Formula; Space group; System; Functional; Remark; Result; measured
Ba2Tc2O3(PO4)2; R-3m, No. 166; -; HSE; -; volume per atom 15.1 Å³/atom; -
CdTh5Se4; I4/m, No. 87; -; r2SCAN+rVV10; -; enthalpy of formation -1.37 eV/atom; -
NaHgAs; P-62m, No. 189; (21-31) surface plane; r2SCAN+rVV10; -; specific surface energy 0.50 J m⁻²; -
ZnTiSb2O6; P-1, No. 2; -; r2SCAN+rVV10; -; volume per atom 13.5 Å³/atom; -
Sr5GeP2; C2, No. 5; -; r²SCAN; -; volume per atom 32.4 Å³/atom; -
CuCoIn2Se5; P-1, No. 2; -; r2SCAN+rVV10; -; magnetization M 0.00 μ_B/atom; -
aluminium oxide; P-1, No. 2; -; r²SCAN; -; enthalpy of formation -3.25 eV/atom; Al2O3 (α, R-3c): formation enthalpy = -1677 kJ/mol
Cu2VO5; P-1, No. 2; -; r²SCAN; -; "largest atomic magnetic moment 0.95 μB; saturation magnetisation μ_0M_s 0.26 T; FM stabilisation energy against the most favourable competing order -16 meV per magnetic atom"; -
YIn3N4; P2/m, No. 10; -; r²SCAN; -; magnetization M 0.00 μ_B/atom; -
Ti5Si; R32; (11-20) surface; r²SCAN; -; specific surface energy 2.14 J m⁻²; -
bismuth indate; P2_1, No. 4; -; r2SCAN+rVV10; -; calculated direct band gap 3.12 eV; -
LaNb2Sn2; Cmcm, No. 63; no spin; r²SCAN; -; enthalpy of formation -0.43 eV/atom; -
ScWGe2; Pnma, No. 62; -; r²SCAN; -; "density ρ 8.98 g/cm^3; energy above the convex hull of competing phases 56 meV atom⁻¹; atomisation energy per atom 5.33 eV/atom; Fermi-level density of states 0.31 per eV per atom"; -
Cu4WO5; Cm, No. 8; -; r²SCAN; -; "density ρ 6.62 g/cm^3; energy above the convex hull of competing phases 36 meV atom⁻¹; atomisation energy per atom 4.97 eV/atom"; -
Nb4Fe5Ge3; C2/m; j: 0.7, double counting: fixed, bands: pbesol, kelvin: 600; PBEsol+DMFT at 600 K with J = 0.7 eV and a fixed double counting; -; DMFT magnetic-ion character of the band-edge states (lesser of the two edge values, 0 if there is no gap or a broad band defines it) 0.00 %; -
In13P11S3; P3, No. 143; -; r²SCAN; -; "density ρ 4.52 g/cm^3; energy above the convex hull of competing phases 22 meV atom⁻¹; atomisation energy per atom 3.29 eV/atom"; -
CaSn2O4; Imma, No. 74; -; r²SCAN; -; bulk modulus B 77 GPa; -
NiSe4; P2_1/c, No. 14; -; r2SCAN+rVV10; -; enthalpy of formation -0.10 eV/atom; -
NaBi2; C2/m, No. 12; -; HSE06 with spin-orbit coupling; -; "HSE06 separation of the Weyl nodes closest to the Fermi level 0.00 Å⁻¹; base-10 logarithm of the electron carrier concentration per cubic centimeter at 300 K, calculated with the HSE06 hybrid functional 20.4"; -
Ba2NiRuTe6; P2, No. 3; -; r²SCAN; -; enthalpy of formation -0.97 eV/atom; -
Y3NiO6; Pnnm, No. 58; -; r2SCAN+U; -; volume per atom 13.8 Å³/atom; -
BaV2S5; Pmmn, No. 59; double counting: following, bands: r2scan, kelvin: 600; r2SCAN+DMFT at 600 K, paramagnetic; -; "paramagnetic bandgap Eg calculated with DMFT 0.0 eV; maximum persistent local magnetic moment along one axis in the paramagnetic state (DMFT) 0.85 μB; maximum root-mean-square z component of the instantaneous local moment in DMFT 1.81 μB"; -
AgCu7Ir8Re8S32; I-42m; -; HSE; -; "calculated Eg (with SOC) 0.97 eV; density ρ 8.10 g/cm^3; energy above the convex hull of competing phases -2 meV atom⁻¹"; -
Zn5CN2; P3, No. 143; -; r2SCAN+rVV10; -; magnetization M 0.00 μ_B/atom; -
La2Pd2S5; C2/m, No. 12; -; r2SCAN+rVV10; -; "density ρ 5.31 g/cm^3; energy above the convex hull of competing phases 165 meV atom⁻¹; atomisation energy per atom 5.10 eV/atom; Fermi-level density of states 0.15 per eV per atom"; -
FeIn2Te4; P-3m1, No. 164; -; r2SCAN+rVV10; -; "largest atomic magnetic moment 3.39 μB; saturation magnetisation μ_0M_s 0.00 T; FM stabilisation energy against the most favourable competing order -59 meV per magnetic atom"; -
LaNi2Au3Sb4; Pc, No. 7; -; r2SCAN+rVV10; -; enthalpy of formation -0.40 eV/atom; -
W3As4Se12; P31m, No. 157; -; optB86b-vdW; -; volume per atom 24.1 Å³/atom; -
CsCr2OsO6; P6_322, No. 182; transition: Néel; HSE06 fit to orders; -; "mean-field Néel temperature T_N from HSE06 energy mapping 156 K; Curie-Weiss temperature from HSE06 energy mapping -173 K; spin-wave bandwidth (HSE06, total-energy mapping) 34 meV"; -
La2PdSiO6; P2_1/c, No. 14; -; r²SCAN; -; calculated E_gap 2.32 eV; -
WRu40Si39; I4/m, No. 87; -; r²SCAN; -; volume per atom 12.5 Å³/atom; -
Co2NiAl2; I4mm; -; GGA-PBEsol; the magnetic order is undecided; magnetization M 0.19 μ_B/atom; -